Crystal; Symmetry; Functional; Remark; Result
CdMgSe2; P4/mmm; WC; without LO-TO splitting; highest Γ-point phonon frequency 186 cm^-1
RuLiBr6; R-3; DFT (LDA); "not the ground state; doubtful: it includes the strain energy of another functional's geometry"; formation energy per atom -0.78 eV/atom